First-principles data

a-InGaZnO4 obtained at a quenching rate of 3 K ps⁻¹, O atom (bonded to 2 Ga and 2 Zn at 1.85 to 2.13 Å), quenched, defect-free, sample ID 5 by LAK on r2SCAN geometries (remark: such values missed their lab check; a learned potential made the glass) → oxygen-17 quadrupolar coupling C_Q -3.23 MHz
amorphous SiO2 with 4.1 OH per nm², band of the skeletal bend at CH bonded to two C and Hf (mixed with the skeletal bend at Hf bonded to five C, two N and O; bend of CH bonded to two C and Hf; the higher in wavenumber of 2 such; 2 modes per cell) at the reacting site before the step O-H* + O-Hf(C5H5)(NMe2)2* → (O)2Hf(C5H5)(NMe2)* + HNMe2 (earlier: HfCp(NMe2)3 binds at O-H and loses NMe2 as HNMe2), 1.5 nm² cell by PBEsol (remark: not checked against measurements; one small patch, and a learned potential made the glass) → IIR per cell (E ⊥ surface) 0.0 km/mol